Computed values

[r2SCAN+rVV10] As2Se3 with an amorphous structure, reaction Se-Se + HF → Se-F + H-Se of one molecule with one Se-Se bond, at one 2.35 Å bond picked for a low transition state, with the attacked Se bonded to 1 Se and 1 As, and the leaving Se to 1 Se and 1 As at an angle of 92° to the bond, at the transition state (remark: a learned potential made the glass; other bonds change too; the highest of 2 saddles; the attacked bond doesn't fully break; a higher saddle may lie on the way): imaginary frequency ν‡ with the rest of the glass network frozen = 26 cm^-1, r(Se_attacked···Se_leaving) = 2.43 Å, Se···F separation of the attacked centre and the guest molecule's F = 2.44 Å, separation between the incoming molecule's F and the transferred H = 5.06 Å, distance of the transferred hydrogen atom from the leaving selenium atom = 1.48 Å
[r2SCAN+rVV10] amorphous SiOCN with 11% H (modelled as Si40O40N18C10H14), reaction Si-O + H2S → Si-SH + H-O of one molecule with one Si-O bond, at one 1.68 Å bond picked for a low product, with the attacked Si bonded to 2 O, 1 N and 1 C, and the leaving O to 2 Si at an angle of 153° to the bond, at the transition state (remark: the glass is a bond-switching model): imaginary frequency ν‡ with the rest of the glass network frozen = 108 cm^-1, interatomic distance from the attacked Si center to the leaving-group O = 2.09 Å, Si···S separation of the attacked centre and the guest molecule's S = 2.59 Å, separation between the incoming molecule's S and the transferred H = 1.78 Å, distance of the transferred hydrogen atom from the leaving oxygen atom = 1.08 Å
[r2SCAN+rVV10] ZnSnO3 with an amorphous structure, reaction Sn-O + H2 → Sn-H + H-O of one molecule with one Sn-O bond, at the TS of a bond of 2.09 Å taken as typical, attacked Sn having 6 O neighbours, leaving O having 2 Sn and 1 Zn neighbours at 98° and 108° from the bond (remark: a learned potential made the glass; other bonds change too; reducing the cations instead may be far more favourable): imaginary frequency ν‡ with the rest of the glass network frozen = 602 cm^-1, interatomic distance from the attacked Sn center to the leaving-group O = 2.73 Å, Sn–H distance (attacked atom to the molecule's attacking atom) = 2.12 Å, d(H_attacking–H_transferred) = 0.87 Å, distance of the transferred hydrogen atom from the leaving oxygen atom = 1.31 Å
[r2SCAN+rVV10] SnO2 with an amorphous structure, reaction Sn-O + H2 → Sn-H + H-O of one molecule with one Sn-O bond, at one 1.93 Å bond picked for a low transition state and for a low product, with the attacked Sn bonded to 5 O, and the leaving O to 2 Sn at an angle of 128° to the bond, at the transition state (remark: a learned potential made the glass; reducing the cations instead may be far more favourable; the attacked bond doesn't fully break): imaginary frequency ν‡ with the rest of the glass network frozen = 945 cm^-1, interatomic distance from the attacked Sn center to the leaving-group O = 2.00 Å, Sn–H distance (attacked atom to the molecule's attacking atom) = 2.12 Å, d(H_attacking–H_transferred) = 0.92 Å, distance of the transferred hydrogen atom from the leaving oxygen atom = 1.35 Å
[r2SCAN+rVV10] FSG (SiOF) with 7 at.% F (modeled as Si36F8O68), reaction Si-F + H2S → Si-SH + HF of one molecule with one Si-F bond, at one 1.58 Å bond picked for a low transition state and for a low product, with the attacked Si bonded to 1 F and 3 O, and the leaving F to 1 Si, at the transition state (remark: the glass is a bond-switching model): imaginary frequency ν‡ with the rest of the glass network frozen = 671 cm^-1, interatomic distance from the attacked Si center to the leaving-group F = 1.95 Å, Si···S separation of the attacked centre and the guest molecule's S = 2.29 Å, separation between the incoming molecule's S and the transferred H = 1.52 Å, distance of the transferred hydrogen atom from the leaving fluorine atom = 1.29 Å
[r2SCAN+rVV10] hydrogenated a-Si containing 10 atomic percent hydrogen (represented by H12Si108), reaction Si-H + HCl → Si-Cl + H2 of one molecule with one Si-H bond, at one 1.49 Å bond picked as typical, with the attacked Si bonded to 2 H and 2 Si, and the leaving H to 1 Si, at the transition state (remark: a learned potential made the glass): imaginary frequency ν‡ with the rest of the glass network frozen = 198 cm^-1, interatomic distance from the attacked Si center to the leaving-group H = 1.84 Å, Si···Cl separation of the attacked centre and the guest molecule's Cl = 3.41 Å, separation between the incoming molecule's Cl and the transferred H = 1.84 Å, distance d between the departing hydrogen and the hydrogen being transferred = 0.82 Å